Computed values

clean Si(111)-(2×2) adatom surface, band of the antisymmetric deformation of CH3 bonded to Si (2 modes per cell) at the reacting site after the step SiH3CH3(g) → SiH2CH3* + H* (at an adatom and the nearest rest atom (bare Si and bare Si)), A<sub>cell</sub> = 1.5 nm² by rev-vdW-DF2 (remark: not checked against measurements; the product may have lower forms) -> per-cell infrared absorption intensity for light polarized normal to the surface 0.0 km/mol
β-Si<sub>3</sub>N<sub>4</sub>(0001) (NH<sub>2</sub>: 6.0 nm⁻², NH: 6.0 nm⁻²), band of the scissor of CH2 bonded to C and N (mixed with the antisymmetric deformation of CH3 bonded to N; antisymmetric deformation of CH3 bonded to C; one mode per cell) at the reacting site after the step N-Hf(NH2)(NEtMe)2* + NH3 → N-Hf(NH2)2(NEtMe)* + HNEtMe (earlier: Hf(NEtMe)4 binds at N-H and loses NEtMe as HNEtMe, then NH3 replaces the grafted group's NEtMe with NH2, releasing HNEtMe), A<sub>cell</sub> = 1.5 nm² by r2SCAN+rVV10 (remark: not checked against measurements; the product may have lower forms) -> per-cell infrared absorption intensity for light polarized normal to the surface 0.0 km/mol
Ir(111), with a quarter layer of O in fcc hollows (2×2), band of the twist of CH2 bonded to C and Ir (mixed with the bend of CH bonded to two C and Pt; one mode per cell) at the reacting site after the step Pt(MeCp)Me3 → C9H15Pt* + H* (Pt(MeCp)Me3 dissociates at a C-H bond of the ring's methyl), A<sub>cell</sub> = 1.0 nm² by PBEsol (remark: not checked against measurements; the product may have lower forms) -> per-cell infrared absorption intensity for light polarized normal to the surface 1.0 km/mol
OH-terminated α-cristobalite SiO<sub>2</sub>(101) with 4.9 single Si-OH groups per nm², band of the O-H stretch of weakly hydrogen-bonded OH bonded to Hf (one mode per cell) at the reacting site after the step O-Hf(C5H5)(NMe2)(OH)* + H2O → O-Hf(C5H5)(OH)2* + HNMe2 (earlier: HfCp(NMe2)3 binds at O-H and loses NMe2 as HNMe2, then H2O replaces the grafted group's NMe2 with OH, releasing HNMe2), A<sub>cell</sub> = 1.6 nm² by PBEsol (remark: not checked against measurements; the product may have lower forms; rough, from few k-points) -> infrared band strength per cell, summed over the two in-plane axes 370 km/mol
bare AlN(10-10), band of the symmetric Si-C stretch of CH3 bonded to Si (mixed with the antisymmetric Al-N stretch of N bonded to three Al and Si; the lower in wavenumber of 2 such; one mode per cell) at the reacting site after the step SiMe3(NMe2) → SiMe3* + NMe2*, 0.9 nm² cell by r2SCAN+rVV10 (remark: not checked against measurements; the product may have lower forms) -> per-cell infrared absorption intensity for light polarized normal to the surface 9.0 km/mol
bare Ru(0001) surface, band of the symmetric Ru-O stretch of O bonded to three Ru (the higher in wavenumber of 2 such; one mode per cell) at the reacting site after the step RuO4 → RuO3* + O*, A<sub>cell</sub> = 1.0 nm² by PBEsol (remark: not checked against measurements; the product may have lower forms) -> per-cell infrared absorption intensity for light polarized normal to the surface 1.4 km/mol
diamond(111), with one H on each top C atom, band of the torsion of CH3 bonded to N (the higher in wavenumber of 2 such; 3 modes per cell) at the reacting site after the step C-H* + Hf(NMe2)4 → C-Hf(NMe2)3* + HNMe2, 0.9 nm² cell by PBEsol (remark: not checked against measurements; the product may have lower forms) -> per-cell infrared absorption intensity for light polarized normal to the surface 7.2 km/mol
bare Rh(111) surface, band of the rock of CH3 bonded to two Rh (the lower in wavenumber of 2 such; one mode per cell) at the reacting site after the step AlMe3 → AlMe2* + Me*, A<sub>cell</sub> = 1.0 nm² by PBEsol (remark: not checked against measurements; the product may have lower forms) -> per-cell infrared absorption intensity for light polarized normal to the surface 0.1 km/mol
amorphous InGaZnO<sub>4</sub> with 6.9 OH/nm², band of the torsion of CH3 bonded to C (mixed with the skeletal bend at N bonded to two C and Si; one mode per cell) at the reacting site before the step O-H* + O-SiH2(NEt2)* → (O)2SiH2* + HNEt2 (earlier: SiH2(NEt2)2 binds at O-H and loses NEt2 as HNEt2), A<sub>cell</sub> = 1.2 nm² by PBEsol (remark: not checked against measurements; one small patch, and a learned potential made the glass; rough, from few k-points) -> infrared band strength per cell, summed over the two in-plane axes 7.0 km/mol
β-Ga<sub>2</sub>O<sub>3</sub>(010) with no adsorbed species, band of the symmetric C-H stretch of CH3 bonded to Si (3 modes per cell) at the reacting site after the step SiMe3(NMe2) → SiMe3* + NMe2*, A<sub>cell</sub> = 1.4 nm² by PBEsol (remark: not checked against measurements; the product may have lower forms; rough, from few k-points) -> infrared band strength per cell, summed over the two in-plane axes 97 km/mol
GaN(10-10) fully covered with Ga–NH<sub>2</sub> and N–H groups (one adsorbate per top-layer Ga or N), band of the N-H stretch of hydrogen-bonded NH bonded to Ga and Hf (one mode per cell) at the reacting site after the step N-H* + HfCl4 → N-HfCl3* + HCl, A<sub>cell</sub> = 1.0 nm² by PBEsol (remark: not checked against measurements; the product may have lower forms) -> per-cell infrared absorption intensity for light polarized normal to the surface 13 km/mol
hydroxylated hexagonal La<sub>2</sub>O<sub>3</sub>(0001) surface with 10.0 OH/nm², band of the bend of OH bonded to Hf and La (mixed with the bend of OH bonded to three La; one mode per cell) at the reacting site after the step O-HfCl3* + H2O → O-HfCl2(OH)* + HCl (earlier: HfCl4 binds at O-H and loses Cl as HCl), A<sub>cell</sub> = 1.2 nm² by r2SCAN+rVV10 (remark: not checked against measurements; one of several forms of this termination; the product may have lower forms; less sure, as it couples to atoms that were held) -> per-cell infrared absorption intensity for light polarized normal to the surface 0.1 km/mol
α-Al<sub>2</sub>O<sub>3</sub>(0001) (hydroxylated, bridging OH: 15.3 nm⁻²), band of the antisymmetric Ru-C stretch of CH bonded to two C and Ru (2 modes per cell) at the reacting site after the step O-H* + RuCp2 → O-Ru(C5H5)* + CpH, A<sub>cell</sub> = 1.4 nm² by PBEsol (remark: not checked against measurements; the product may have lower forms; less sure, as it couples to atoms that were held; rough, from few k-points) -> infrared band strength per cell, summed over the two in-plane axes 22 km/mol
Ge(111), with one H on each top Ge atom, band of the umbrella of CH3 bonded to Si (3 modes per cell) at the reacting site after the step Ge-H* + SiMe3(NMe2) → Ge-SiMe3* + HNMe2, 1.2 nm² cell by PBEsol (remark: not checked against measurements; the product may have lower forms) -> per-cell infrared absorption intensity for light polarized normal to the surface 2.0 km/mol
amorphous HfO2 with 6.7 OH per nm², band of the bend of OH bonded to two Hf (the highest in wavenumber of 5 such; one mode per cell) at the reacting site before the step O-HfCl3* + H2O → O-HfCl2(OH)* + HCl (earlier: HfCl4 binds at O-H and loses Cl as HCl), 1.2 nm² cell by rev-vdW-DF2 (remark: not checked against measurements; one small patch, and a learned potential made the glass) -> per-cell infrared absorption intensity for light polarized normal to the surface 5.1 km/mol
Si<sub>0.5</sub>Ge<sub>0.5</sub>(100), with OH on each dimer's Si and H on its Ge, on alternate sides of the row, band of the Si-O stretch of OH bonded to Si (mixed with the bend of OH bonded to Si; motion of the slab's own bonds; one mode per cell) at the reacting site after the step O-H* + Hf(NMe2)4 → O-Hf(NMe2)3* + HNMe2, A<sub>cell</sub> = 1.2 nm² by r2SCAN+rVV10 (remark: not checked against measurements; one random arrangement of the alloy; the product may have lower forms) -> per-cell infrared absorption intensity for light polarized normal to the surface 39 km/mol
bare Mo(110) surface, band of the rock of CH3 bonded to Al (the lower in wavenumber of 2 such; one mode per cell) at the reacting site after the step AlMe3 → AlMe2* + Me*, A<sub>cell</sub> = 1.1 nm² by PBEsol (remark: not checked against measurements; the product may have lower forms) -> per-cell infrared absorption intensity for light polarized normal to the surface 0.3 km/mol